Compound, System, Method, Remark, "E(q = -1, Req of q = -2) − E(q = -1, Req of q = -1) [eV]", "Huang–Rhys factor on the q = -1 potential energy surface, starting from the q = -2 structure", "Effective phonon energy at charge -1, -1/-2 configuration coordinate [meV]", "E(q = -2, Req of q = -1) − E(q = -2, Req of q = -2) [eV]", "Huang–Rhys factor on the q = -2 potential energy surface, starting from the q = -1 structure", "Effective phonon energy at charge -2, -1/-2 configuration coordinate [meV]"
α-GaN, "Ca_Ga–Be_Ga pair, spin-polarized, total moment 1 μB at charge state -1 and 0 μB at charge state -2", r2SCAN, the pair isn't bound at some charges; such values missed their lab check, 0.44, 10, 35, 0.59, 13, 39